Calculated properties

| crystal | system | method | remark | NQCC C_Q for ¹⁷O [MHz] | asymmetry ηQ of the quadrupole coupling tensor |
|---|---|---|---|---|---|
| amorphous InGaZnO₄ generated with a cooling rate of 270 K/ps | O atom (neighbours Ga at 1.86 Å (which has 4 O), Zn at 2.05 Å (4 O), In at 2.18 Å (6 O), In at 2.36 Å (6 O); 2.58 Å from the defect) at an O vacancy (charge 0; the missing O was bonded to 1 In, 2 Ga and 1 Zn; nearest metals In at 1.2 Å, Ga at 1.7 Å, Ga at 2.3 Å, Zn at 2.6 Å and In at 3.6 Å) | HSE06 on r²SCAN geometries | such values missed their lab check; a learned potential made the glass | 1.91 | 0.52 |